Compound & Space group & Method & Remark & Formation energy from the elements [eV/atom] & experimental value \\
\hline
NbHfN2 & Pmma & SCAN & - & -1.55 & - \\
CoV2 & Fmmm & PET-OMat-S (machine-learned potential) & doubtful: it relaxed to a cell whose proportions differ from the given one's by over 8% & -0.09 & - \\
Cd3TeS2 & C2 & HSE & doubtful & -0.57 & - \\
OsNbP & F-43m & GGA-PBEsol & - & -0.41 & - \\
Ga5AlCo2Ti4 & I4mm & HSE & doubtful & -0.43 & - \\
InCuTi4N2 & P-6m2 & GGA-PBEsol & - & -1.10 & - \\
Au8VNb & Cmmm & r2SCAN+D3(BJ) & - & -0.08 & - \\
YAlO3 & P21/m & r2SCAN+D3(BJ) & - & -3.08 & YAlO3 (perovskite, Pnma): formation enthalpy = -1813.4 kJ/mol (298 K) \\
AuNi4Lu & F-43m & r2SCAN+rVV10 & - & -0.38 & - \\
Zn2Au3CdMg2 & Immm & r2SCAN+rVV10 & - & -0.33 & - \\
Zn3CuSc2 & R-3m & r²SCAN & - & -0.37 & - \\
LaCsS2O8 & P-3m1 & r2SCAN+D3(BJ)-ATM & - & -2.28 & - \\